DFT results

We ran DFT-LDA on the neutral Va_{Ga} defect (site 1 of 2) in SrPd2Ga (space group R-3m) (supercell of 48 atoms) and found that its DOS near E_F (about ±0.4 eV) is 0.408 states/eV per atom.
We ran r²SCAN+rVV10 on Al substituting for Sn in Pb5SnS5Te (space group P3m1) (1 in 4) and found that its average of the 6 shortest interatomic distances from the doping site is 2.996 Å and its relative change in volume per atom is -0.775 %.
When Ta3InB2 (space group P63/mmc) is calculated with DFT-LDA, the DOS near E_F (about ±0.4 eV) is 0.296 states/eV per atom.
We ran HSE06 hybrid DFT on MoPt2SiGe2(010) surface (space group Pmc21) (9.3 Å slab) and found that its calculated electronic band gap is 0.00 eV.
We ran r2SCAN meta-GGA on In substituting for Sn in V3Sn (space group P4/mmm) (1 in 8) and found that its DOS near E_F (about ±0.4 eV) is 0.867 states/eV per atom.
We ran DFT (PBEsol) on In2PAs(100) surface (space group Pmn21) (10.6 Å slab) (remark: doubtful: the k-mesh, or the interpolation on it, may be too coarse) and found that its γ_surf is 0.64 J/m².
When Ta2Fe7NiRh2 (space group Pm) (distant dopant pair) is calculated with r2SCAN meta-GGA (remark: doubtful), the E(pair) − E(isolated defects) is -0.057 eV.
When TaTiMoPt (space group I4/mmm) is calculated with r2SCAN meta-GGA, the E_f is -0.55 eV/atom.
We ran r2SCAN meta-GGA on PtAu2 (space group P-3m1) and found that its mean atomic volume is 16.7 Å^3/atom.
We ran HSEsol on the (100) surface of Hf2CoGe2 (space group P4/mbm) (9.3 Å film) and found that its calculated electronic band gap is 0.00 eV.
When a neutral Xe interstitial in La3Rh2Pt7 (space group C2/m) (36-atom cell, from the pure elements) is calculated with HSE06 hybrid DFT (remark: doubtful: it includes the strain energy of another functional's geometry), the formation energy E_f is 8.03 eV.
We ran DFT (PBEsol) on the (001) surface of ZnInGa (space group C2/m) (11.9 Å film) (remark: doubtful) and found that its DOS near E_F (about ±0.2 eV) is 0.368 states/eV per atom.
When a neutral C interstitial in Hf5Nb3CN7 (space group Pm) (32-atom cell, from the pure elements) is calculated with PET-MAD-S 1.6 (machine-learned potential), the formation energy E_f is 4.44 eV.
When the Sr_{In} defect in InSiTe3 (space group P-31m) (x_Sr = 12.5%) is calculated with HSE06+D3(BJ), the calculated largest gap near E_F is 0.851 eV and the calculated HOMO-LUMO gap is 0.000 eV.
We ran HSE12s+SOC on Ta4WMo(110) surface (space group P4/mmm) (6.8 Å slab) and found that its DOS near E_F (about ±0.2 eV) is 0.858 states/eV per atom.
When CsLiSeO4 (space group F-43m) is calculated with HSE06 hybrid DFT, the a-axis length is 8.164 Å, the volumetric mass density is 3.453 g cm⁻³, the average nearest-neighbour interatomic distance is 1.924 Å and the Cs–neighbour distance averaged over the 16 closest atoms is 3.442 Å.